Calculated properties

crystal & system & theory & remark & initial-state Cd 3d core-level binding energy shift relative to the pristine crystal for an atom 2.2 Å from the defect center [eV] & initial-state Cd 3d core-level binding energy shift relative to the pristine crystal for an atom 2.4 Å from the defect center [eV] & initial-state Cd 3d BE shift vs. the perfect crystal (avg. of 2 atoms, 3.4 Å from defect center) [eV] & initial-state Te 3d BE shift vs. the perfect crystal (avg. of 2 atoms, 4.3 Å from defect center) [eV] & mean Te 3d BE shift vs. defect-free bulk in the initial-state approximation (2 atoms 4.4 Å from the defect centre, lower-valued of 2 groups at this distance) [eV] & Te 3d BE(defective) − BE(pristine), initial state only, single atom, higher-valued of 2 kinds of site at 4.4 Å from the defect centre [eV] \\
\hline
zincblende cadmium telluride & (Cl$_\text{Te}$ + H$_\text{i}$) complex, net charge 0 e & DFT (r2SCAN) & such values missed their lab check, which had only other elements & -0.06 & -0.07 & 0.02 & -0.07 & -0.08 & 0.07 \\